Calculated properties

crystal	case	functional	remark	result
OH-terminated amorphous SiO2 (4.1 OH nm⁻²)	full inhibitor layer of butyltrihydroxysilane (bound by Si(nBu)(OH)3 + H* → SiC4H11O2* + H2O), 1.45 nm² surface unit cell, packing density 2.8 molecules/nm²	HSE06-D3(BJ)//r²SCAN+rVV10	r2SCAN+rVV10 missed its lab check on layers' densities and losses; one patch of a glass that a learned potential made; the slab has a lower form	mean energy of reaction per molecule -0.91 eV; reaction energy for reinstating the most weakly bound molecule in the layer -1.01 eV
am-InGaZnO4	In atom (with a share of the trapped electrons; neighbours O at 2.17, 2.28 and 2.34 Å; nearest metal In at 2.97 Å; 3.02 Å from the defect) at interstitial H (charge -1; as a hydroxyl; nearest metals Ga at 2.5 Å, Ga at 2.5 Å, Ga at 2.8 Å, Ga at 2.9 Å and In at 3.0 Å)	DFT-r2SCAN	a learned potential made the glass; metals trap two of the electrons, and in HSE06 such forms are almost never as stable as charge +1; includes a lasting rearrangement of the glass	s-electron gain inside the atomic sphere vs. the same atom with no defect 0.21